DFT results

[HSEsol] ZnPb5MgTe7 in #160, lattice fixed to that of MgCd5ZnTe7: computed direct gap E_g,dir = 0.939 eV
[HISS] In5PAs4 in #160: computed direct gap E_g,dir = 0.834 eV
[WC] BeNaP in #129: computed direct gap E_g,dir = 1.560 eV
[DFT-r2SCAN] SrMg2SbBi in #156: computed direct gap E_g,dir = 1.553 eV